rMS-RPBEl predicts that GaPu (I4/mmm, tetragonal) has a magnetic moment per atom of 2.74 μB/atom. r2SCAN predicts that CoCr<sub>3</sub> (Pm-3n, cubic) has a formation energy of 0.29 eV per atom. PBEsol gives TaNbC2 (P-6m2) a formation energy of -0.56 eV per atom. r2SCAN gives Ni<sub>2</sub>K<sub>2</sub>O<sub>3</sub> (P4<sub>3</sub>2<sub>1</sub>2, tetragonal) a maximum local spin moment of 1.550 μ_B. r2SCAN+rVV10 predicts that Zn<sub>3</sub>Cu<sub>4</sub> (Immm, orthorhombic) (7.5 GPa) has a calculated VBM–CBM gap of 0.00 eV. HISS predicts that MnB<sub>2</sub>GeO<sub>6</sub> (R-3, rhombohedral) (AFM, alternating (10-11) planes) has a maximum local spin moment of 4.533 μ_B and an energy referenced to the solution from a ferromagnetic initial guess of -0.77 meV per Mn atom. PBEsol predicts that Nb6NiCu (Pm-3) has a density of states within about 0.2 eV of the Fermi energy of 1.309 states/eV per atom, an isotropic shear modulus μ (Hill approximation) of 80.93 GPa, an E<sub>VRH</sub> of 212.7 GPa, a c<sub>11</sub> of 357.9 GPa, a c<sub>12</sub> of 106.7 GPa and a c<sub>44</sub> of 59.86 GPa. HSE06 predicts that SrLi<sub>2</sub>GeSe<sub>4</sub> (I-42m, tetragonal) has a calculated VBM–CBM gap of 2.27 eV.